Simulation summary

When Bi4TeS5 (space group Pnma) is calculated with r2SCAN+rVV10, the mass per unit volume is 6.85 g/cm³, the energy relative to competing phases is 42 meV per atom and the crystal binding energy relative to isolated atoms is 3.19 eV per atom.
When Cl1 O3 Sc1 Sr2 (space group P-421m, no. 113) is calculated with HSE06 hybrid DFT, the computed E_gap is 5.6 eV.
When Ge2 S1 Se1 (space group P21/m, no. 11) is calculated with r2SCAN+rVV10, the shear modulus is 22 GPa and the Young's modulus (Y) is 52 GPa.
When Mg3VO4 (space group Pm-3m) is calculated with r2SCAN meta-GGA, the mass per unit volume is 4.10 g/cm³, the energy relative to competing phases is 31 meV per atom and the crystal binding energy relative to isolated atoms is 5.41 eV per atom.
We ran r2SCAN+U on F1 Ga2 H1 Mg2 Mn1 O19 P4 V3 (space group Pm, no. 6) and found that its shear modulus is 41 GPa and its Young's modulus (Y) is 109 GPa.
We ran r2SCAN meta-GGA on the Cu1 Ga1 S3 Zn1 (101) surface (space group C222, no. 21) and found that its ionisation energy is 5.6 eV.
When thorium monocarbide (ThC) (space group Cmcm, no. 63) is calculated with r2SCAN meta-GGA, the mass per unit volume is 10.45 g/cm³, the energy relative to competing phases is 110 meV per atom, the crystal binding energy relative to isolated atoms is 7.08 eV per atom and the total DOS at the Fermi energy is 0.41 per eV per atom. Experiment gives ThC (NaCl type, Fm-3m) a density of 10.67 g/cm³ (X-ray density). Experiment gives ThC (cubic, Fm-3m) a cohesive energy of 7.35 eV per atom (atomization energy from thermochemical data at 298 K).
We ran r2SCAN meta-GGA on SrTi3Ag5 (space group Cmcm) and found that its mass per unit volume is 7.00 g/cm³, its energy relative to competing phases is 21 meV per atom, its crystal binding energy relative to isolated atoms is 3.47 eV per atom and its total DOS at the Fermi energy is 0.37 per eV per atom.
When F7 Fe1 Zr1 (space group Fddd, no. 70) is calculated with r2SCAN+U+rVV10, the highest magnetic moment on any atom is 4.07 μ_B, the net magnetization is 0.00 T and the min(E_non-FM) − EFM is -2 meV per magnetic atom.
We ran r2SCAN+U on Fe1 Mo2 O4 (space group I41/amd, no. 141) (remark: the magnetic order is undecided) and found that its total magnetic moment per atom is 0.0 Bohr magnetons per atom.
When Mn2 O6 Si1 (space group C2/m, no. 12) is calculated with r2SCAN+U, the highest magnetic moment on any atom is 2.59 μ_B, the net magnetization is 0.00 T and the min(E_non-FM) − EFM is -4 meV per magnetic atom.
We ran r2SCAN meta-GGA on Al1 Fe1 Ti1 (space group Pnma, no. 62) and found that its ΔEf is -0.2 eV per atom.
When Fe5 Si3 (space group Pbam, no. 55) is calculated with r2SCAN meta-GGA, the mass per unit volume is 6.71 g/cm³, the energy relative to competing phases is 96 meV per atom, the crystal binding energy relative to isolated atoms is 4.82 eV per atom and the total DOS at the Fermi energy is 0.52 per eV per atom. In experiments on Fe5 Si3 (hexagonal, P63/mcm), the density is 6.55 g/cm³.
When B2 Co1 Ta1 (space group Pnma, no. 62) is calculated with r2SCAN meta-GGA, the computed E_gap is 0.0 eV.
When Cu3 P1 S2 Se2 (space group Pmn21, no. 31) is calculated with r2SCAN+rVV10, the ΔEf is -0.3 eV per atom.
When RbFeO2 (space group P42/ncm) is calculated with r2SCAN+U, the mass per unit volume is 3.89 g/cm³ and the energy relative to competing phases is 96 meV per atom.
When Sr3MnO4 (space group Pmn21) is calculated with r2SCAN meta-GGA, the total magnetic moment per atom is 0.0 Bohr magnetons per atom.
We ran r2SCAN meta-GGA on Rb3CdO2(NO3) (space group C2/c) and found that its mass per unit volume is 3.95 g/cm³, its energy relative to competing phases is 48 meV per atom and its crystal binding energy relative to isolated atoms is 3.33 eV per atom.
When Ag2 O8 P2 V1 (space group P21/c, no. 14) is calculated with r2SCAN+U (remark: the magnetic order is undecided), the highest magnetic moment on any atom is 0.76 μ_B, the net magnetization is 0.04 T and the min(E_non-FM) − EFM is -1 meV per magnetic atom.
When Li3 Mn1 N2 (space group Ibam, no. 72) is calculated with r2SCAN meta-GGA, the total magnetic moment per atom is 0.2 Bohr magnetons per atom.
When Ge2 Mn1 Re1 (space group P21, no. 4) is calculated with r2SCAN meta-GGA, the volume per atom is 14 Å3/atom.
We ran r2SCAN+rVV10 on Cu1 In1 N4 Si1 Sn2 (space group P21/c, no. 14) and found that its volume per atom is 14 Å3/atom.
We ran G0W0 with the Bethe-Salpeter equation (from r2SCAN) on Cd1 Na2 O4 Zr1 (space group P2/c, no. 13) and found that its lowest G₀W₀-BSE excitation energy at Q = 0 is 4.41 eV.
We ran r2SCAN meta-GGA on Au2GaSi2 (space group P21/m) and found that its ΔEf is -0.1 eV per atom.